Computed values

Ag3CaZn2 (P63/mmc)
functional: DFT (r2SCAN)
lightness in the CIE L*a*b* color space: 91
CIELAB a* (+ red, − green): -5
b* value: 4
C* (CIELAB color): 7

BaInNi2Sn (P4/nmm)
functional: DFT (r2SCAN)
lightness in the CIE L*a*b* color space: 78
CIELAB a* (+ red, − green): 2
b* value: 13
C* (CIELAB color): 13